Simulation summary

MgMnTeO₆ (space group P3̄1c, #163) / HSE / formation energy -1.64 eV per atom
Bi2MoO6 (space group Pca21) / PBEsol, at 0 K, by one route / spontaneous polarisation 75.7 μC/cm²
RbSnBi (space group I4̄2d, #122) / Boltzmann equation in r²SCAN / share of the lattice thermal conductivity that is tunnelling between modes at 300 K by the Boltzmann equation in r2SCAN 20.15 % / ratio of the best direction's lattice thermal conductivity to the worst's at 300 K by the Boltzmann equation in r2SCAN 1.05 / lattice thermal conductivity in its worst direction at 300 K by the Boltzmann equation in r2SCAN 0.28 W/(m K) / mean width of the phonons, as a share of their frequency, at 300 K by the Boltzmann equation in r2SCAN 4.36 % / mean lattice thermal conductivity in r2SCAN at 300 K 0.28 W/(m K)
Ge₂Si₃As (space group R3̄m, #166), temperature: 300 / r²SCAN+D4 / mean lattice thermal conductivity with one isotope of each element at 300 K by the Boltzmann equation in r2SCAN 33.80 W/(m K) / share of the heat-carrying phonons' scattering that is by four-phonon collisions at 300 K by the Boltzmann equation in r2SCAN 7.0 % / free path beyond which half of the heat is carried at 300 K by the Boltzmann equation in r2SCAN 110.3 nm
ZnGaSbTe (space group R3m, #160), (112̄0) surface plane / r²SCAN+rVV10 / ionization potential 5.02 eV
La₂AlI₃ (space group P2₁/c, #14), (001) surface plane / r²SCAN / surface energy 0.03 J/m²
MgAuInS₃ (space group R3m, #160) / HSEsol, of the electrons alone, at long wavelengths / birefringence 0.131 / refractive index 2.318
irarsite (IrAsS) (space group P213) / DD-r²SCANH with spin-orbit coupling / excess of the least direct gap over the band gap by DD-r2SCANH 0.49 eV
garnet-type Ca₃In₂Si₃O₁₂ / r²SCAN / net magnetic moment 0.00 μB per atom
FeInGa₂ (space group P2₁/c, #14), temperature: 300, bands: hse06, carriers: holes, doping: 19 / perturbation theory (r²SCAN) / electronic permittivity, as AMSET was given it 24.7
SrGe₅(P₂Se₆)₃ (space group Pc, #7) / HSE / computed band gap 2.27 eV
Te8S (space group C2) / HSE / computed least direct gap 0.86 eV
Cs3RbPb2Ge2 (space group C2) / G0W0 with spin-orbit coupling / computed band gap 1.48 eV
TiMo₃N₄ (space group Fmm2, #42) / r²SCAN, with independent particles / film's extinction coefficient k at 365 nm 2.43 / film's refractive index n at 365 nm 4.01
ordered WSe₀.₅S₁.₅ (space group P6₃/mmc, #194) / r²SCAN+D4 / net magnetic moment 0.00 μB per atom
BeW₃O₇ (space group P6₃, #173), (213̄0) surface plane / r²SCAN / surface energy 1.85 J/m²
Zr₂CI₂ (space group P3̄m1, #164), spin-orbit: if heavy / the Boltzmann equation for a metal (on r²SCAN's electron-phonon coupling, with PBEsol's spin-orbit correction) / phonon-limited resistivity at 300 K in r2SCAN, with any correction for spin-orbit coupling 49.62 μΩ cm / phonon-limited resistivity at 300 K along the best direction in r2SCAN, with any correction for spin-orbit coupling 33.23 μΩ cm / ratio of the highest to the lowest resistivity by direction in r2SCAN, with any correction for spin-orbit coupling 108.57 / mean free path of electrons at 300 K 20.9 nm / Drude lifetime of the electrons at 300 K in r2SCAN, with any correction for spin-orbit coupling 34.3 fs / resistivity at 300 K of a square wire 8 nm wide in r2SCAN, with any correction for spin-orbit coupling 65.5 μΩ cm
LaNi₂P₂ (space group I4/mmm, #139) / r²SCAN / density 6.57 g/cm³ / cohesive energy 5.06 eV/atom / states at Fermi level 0.673 per eV per atom
Ta₃B₄ (space group Immm, #71), (150) surface plane / r²SCAN / surface energy 2.90 J/m²
FeCoSi₂ (space group R3, #146), (011̄2) surface plane / r²SCAN / surface energy 2.17 J/m²
FeCo₄Ni₃ (space group I4/mmm, #139) / r²SCAN / shear modulus 75 GPa / Young's modulus 201 GPa
Cu4MgTa3O12 (space group R3), temperature: 300 / Boltzmann equation in r²SCAN+U (remark: without scattering by spins) / mean lattice thermal conductivity in r2SCAN+U at 300 K 4.55 W/(m K) / lattice thermal conductivity in its worst direction at 300 K by the Boltzmann equation in r2SCAN+U 4.36 W/(m K) / ratio of the best direction's lattice thermal conductivity to the worst's at 300 K by the Boltzmann equation in r2SCAN+U 1.14
HfIr3B (space group Pm-3m) / r²SCAN / density 17.97 g/cm³ / energy above competing phases 209 meV/atom / cohesive energy 7.42 eV/atom / states at Fermi level 0.07 per eV per atom
TaVIr₂Ge₂ (space group I4̄2d, #122) / r²SCAN / volume 17.1 Å³ per atom